Computed values

When the surface step Al(CH3)2Cl(ads) → Al(CH3)Cl(ads) + CH3(ads) on Al/Sc-terminated Al3Sc(111) with a preadsorbed I coverage of 5.2 nm⁻² (1.16 nm² cell) is calculated with rev-vdW-DF2 (remark: this method missed its lab check on clean surfaces' barriers; the layer rearranges into a higher form than its reference, and a lower one may exist; any barrier to entering the layer is left out), the energy of the transition state relative to the gas-phase reactant is -0.13 eV.